Computed values

| formula | symmetry | system | method | result |
|---|---|---|---|---|
| ordered AuTe0.5S0.5 | No. 36 | - | DFT-HSE06 | theoretical electronic band gap 0.00 eV |
| Ta2Nb9 | No. 12 | under uniaxial strain of +3% in the [001] direction | DFT-r2SCAN | theoretical electronic band gap 0.00 eV |
| CuNbS3 | C2/m | - | DFT-r2SCAN | average volume per atom 20.6 Å³ per atom |
| HfWSe4 | No. 10 | +2.25% equibiaxial strain in (001) | r²SCAN+rVV10 | average volume per atom 23.2 Å³ per atom |